LAK on r2SCAN geometries predicts that an H atom (neighbours Zn at 1.64 Å (which has 3 O), Zn at 1.84 Å (4 O); nearest O at 2.31 and 2.56 Å) at an O vacancy with one H 3.6 Å away (charge 0; as H on metal; the missing O was bonded to 1 In, 1 Ga and 2 Zn; the metals nearest to the vacant site are In at 2.0 Å, In at 2.0 Å, Zn at 2.1 Å, Ga at 2.6 Å and Zn at 3.3 Å) in In-Ga-Zn oxide (amorphous, 1:1:2 metal atomic ratio) (remark: not checked against measurements; a learned potential made the glass; it may ionize in a larger cell; this form is never the stable one in HSE06) has an isotropic hyperfine coupling a_iso(¹H) of 11.3 MHz, a ¹H HFCC (smallest-magnitude principal component) of 10.4 MHz, an intermediate-magnitude principal value of the ¹H hyperfine tensor of 10.9 MHz and a largest-magnitude eigenvalue of the ¹H hyperfine matrix of 12.6 MHz.

HSE06 on r2SCAN geometries predicts that an H atom (neighbours In at 2.08 Å (which has 4 O), In at 2.13 Å (5 O), In at 2.15 Å (5 O); nearest O at 2.58 and 2.73 Å) at an O vacancy holding one H (charge 0; as H on metal; the missing O was bonded to 3 In; nearest metals In at 2.0 Å, In at 2.0 Å, In at 2.3 Å, Zn at 2.8 Å and Zn at 3.0 Å) in In-Ga-Zn oxide (amorphous, 4:2:3 metal atomic ratio) (remark: not checked against measurements; a learned potential made the glass; it may ionize in a larger cell; this form is never the stable one in HSE06) has an isotropic hyperfine coupling a_iso(¹H) of 131 MHz, a ¹H HFCC (smallest-magnitude principal component) of 127 MHz, an intermediate-magnitude principal value of the ¹H hyperfine tensor of 127 MHz and a largest-magnitude eigenvalue of the ¹H hyperfine matrix of 138 MHz.